First-principles data

At the r2SCAN+rVV10 level, a surface N atom (bonded to 5 Ti, and to Hf of the adsorbate; 0.1 Å above the adsorbate-free surface's top heavy atom) beside the adsorbed product of the step HfCp(NMe2)3 → Hf(C5H5)(NMe2)2* + NMe2* on clean TiN(100) (θ = 0.86 nm⁻²) (remark: the program warned about the relaxation's electronic state; the product may have lower forms) shows a shortest N–Ti bond length of 2.13 Å, a max. N-Ti bond distance of 2.21 Å and a r(N_surf–Hf_ads) of 2.10 Å.